DFT-r2SCAN run on Hf3Ti3N4O6 (space group Cm), +1.2% biaxial strain in the (001) plane finished: computed lowest direct bandgap = 2.427 eV
DFT-PBEsol run on Al3W (space group I4/mmm) finished: mean atomic volume = 14.9 A^3/atom
DFT-PBEsol run on Hf5SiN8 (space group F-43m) finished: computed lowest direct bandgap = 1.095 eV
RPBE run on Fe2BSb (space group P21) finished: electronic density of states near the Fermi level (within about 0.2 eV) = 0.562 states/eV per atom, electron spin polarization in an energy window around E_F = -43.97 %, largest local magnetic moment (spin contribution) = 2.483 μB
rev-vdW-DF2 run on lead monoxide, sheet, uniaxial Δa/a_0 = +2%, with a the shortest lattice vector finished: energy difference ΔE with respect to the unstrained lattice = 2.200 meV atom⁻¹
DFT-PBE run on VPt3 (space group Pm-3m), -0.5% biaxial strain in the (111) plane finished: electronic density of states near the Fermi level (within about 0.2 eV) = 1.121 states/eV per atom, electron spin polarization in an energy window around E_F = 72.52 %, largest local magnetic moment (spin contribution) = 1.436 μB, energy difference ΔE with respect to the unstrained lattice = 1.153 meV atom⁻¹, average in-plane stress (σ_xx + σ_yy)/2 (tensile > 0) = -2.400 GPa; vs measured: unstrained VPt3 (phase not stated): ordered moment 1 μB (for V, 1.7 K, atomically ordered)
LDA (VWN) run on tin(IV) selenide, sheet finished: electron effective mass = 0.31 m0
MACE-MPA-0 (machine-learned potential) run on ordered TiSi0.625Ge0.375 (space group C2/m) (remark: doubtful; without LO-TO splitting) finished: highest Γ-point phonon frequency = 372 cm-1